We ran RPBE//rev-vdW-DF2 on the decomposition step of surface-bound cyclic C(CH3)CH2CH2CHCHCH to cyclic C(CH3)CH2CHCHCHCH plus adsorbed H on Mo(110) and found that its activation barrier from the adsorbed reactant is 0.22 eV and its energy of the transition state relative to the gas-phase reactant is -0.52 eV.
We ran r2SCAN+rVV10//rev-vdW-DF2 on the elementary step CH3C(CH)CH3* + * → CH3C(C)CH3* + H* on Ru(10-15) (remark: the same calculation in rev-vdW-DF2 missed its lab check) and found that its activation barrier from the adsorbed reactant is 0.30 eV.